When an O atom (bonded to 2 In, 1 Ga and 1 Zn; 3.70 Å from the defect) at an O vacancy (charge +2; the missing O was bonded to 2 In and 1 Ga; nearest metals In at 2.3 Å, Ga at 2.9 Å, In at 3.0 Å, Ga at 3.7 Å and Ga at 3.8 Å) in amorphous InGaZnO4 is calculated with r²SCAN (remark: such values missed their lab check; a learned potential made the glass; the sign means little, as η is near 1), the ¹⁷O quadrupolar coupling constant C_Q is 2.65 MHz and the EFG asymmetry parameter η is 0.98.